Calculated properties

Compound & Space group & Theory & Result \\
\hline
Kurrol's salt (sodium metaphosphate) & P2$_1$/c, No. 14 & r²SCAN & hole mass (along b) 4.0 m_e; hole mass (at 28° from the normal to the bc plane) 17 m_e \\
BaSrMnTe3 & Cmcm & r²SCAN+rVV10 & hole mass (along b) 1.5 m_e; hole mass (along a) 4.0 m_e; hole mass (along c) 5.2 m_e \\
LaAuOS & P2$_1$, No. 4 & r²SCAN & hole mass (along b) 1.4 m_e; hole mass (at 5° from a) 1.6 m_e; hole mass (at 5° from the normal to the ab plane) 9.3 m_e \\
RbLaCuO$_3$ & C2/m, No. 12 & r²SCAN & hole mass (along b) 0.29 m_e; hole mass (along a) 13 m_e \\
stannous monofluorophosphate & P2$_1$/c, No. 14 & r²SCAN+rVV10 & hole mass (at 3° from the normal to the ab plane) 1.1 m_e; hole mass (along b) 1.2 m_e; hole mass (at 3° from a) 4.8 m_e \\
FrLaZnSe$_3$ & Cmcm, No. 63 & r²SCAN+rVV10 & hole mass (along a) 0.47 m_e; hole mass (along b) 5.0 m_e; hole mass (along c) 11 m_e \\
SrCu$_2$O$_3$ & Cmmm, No. 65 & r²SCAN & hole mass (along a) 0.43 m_e; hole mass (along b) 4.8 m_e \\
C$_3$HO$_6$Tb & Pnma, No. 62 & r²SCAN+rVV10 & hole mass (along a) 1.0 m_e; hole mass (along c) 7.6 m_e; hole mass (along b) 28 m_e \\